First-principles data

formula	symmetry	case	theory	result
orthorhombic Al2 Fe3 Mn1	Cmmm	-	PBEsol+DMFT	theoretical band gap 0.00 eV
CaPbY4O8	F-43m	-	MACE-MPA-0 (machine-learned potential)	longitudinal sound velocity v_l (polycrystalline) 5.373 km s⁻¹; aggregate shear-wave velocity V_S 2.568 km s⁻¹; θ_D from the mean sound velocity 336.9 K
tetragonal Ta6 W1	I4/mmm	same cell size and shape as WMo6	DFT (PBEsol)	theoretical band gap 0.00 eV
orthorhombic Na3 Nb1 S2 Se2	Cmm2	-	HSE06 hybrid DFT	formation enthalpy -1.14 eV atom⁻¹